| compound | case | functional | remark | result |
|---|---|---|---|---|
| dissociation of adsorbed N₂H₄ into adsorbed NH₂NH and H on NH-precovered Ru(0001) (9.8 NH per nm²) | supercell area of 1.02 nm² | r2SCAN+rVV10//rev-vdW-DF2 | not checked against measurements; the layer rearranges into a higher form than its reference, and a lower one may exist | Δ<sub>r</sub>E for separately adsorbed species 0.36 eV |
| reduced-density amorphous SiO<sub>2</sub> | reaction Si-O + HF → Si-F + H-O of one molecule with one Si-O bond, lowest value found among bonds of this type | PBE0-D3(BJ) on r2SCAN+rVV10 geometries | the same calculation in r2SCAN+rVV10 missed its lab check on reaction energies; the glass is a bond-switching model | reaction energy ΔE referenced to the isolated molecule and the bare glass, negative if favorable -0.79 eV |
| the reaction CH2C(CH)CH2* + O* → CH2C(C)CH2* + OH* on Mo(111) | - | rev-vdW-DF2 | not checked against measurements | Δ<sub>r</sub>E for separately adsorbed species 0.12 eV |
| the reaction Mo((CH3)3CN)2* → Mo(CH3C(CH2)(CH3)N)((CH3)3CN)* + H* on Si-terminated Mo3Si(110) | - | rev-vdW-DF2 | this method puts whole depositions too far uphill | Δ<sub>r</sub>E for separately adsorbed species 0.49 eV |
| the reaction SiHI* → SiH* + I* on Si-terminated ZrSi2(021) (axes c < a < b) | - | optB88-vdW//rev-vdW-DF2 | not checked against measurements | Δ<sub>r</sub>E for separately adsorbed species -0.89 eV |
| SiH<sub>3</sub>OC(CF<sub>3</sub>)(CHC(CF<sub>3</sub>)(O))* → hfac* + SiH<sub>3</sub>* on Cu(111) | hfac: hexafluoroacetylacetonate | rev-vdW-DF2 | not checked against measurements | Δ<sub>r</sub>E for separately adsorbed species 0.11 eV |
| the reaction W(CH2)* → W* + CH2* on W(110) | - | rev-vdW-DF2 | this method puts whole depositions too far uphill | Δ<sub>r</sub>E for separately adsorbed species -0.39 eV |
| the reaction CH3CNHCH2* → CH3CNHCH* + H* on Rh(111) | - | r2SCAN+rVV10//rev-vdW-DF2 | not checked against measurements; the slab's lower magnetic state isn't used | Δ<sub>r</sub>E for separately adsorbed species -0.27 eV |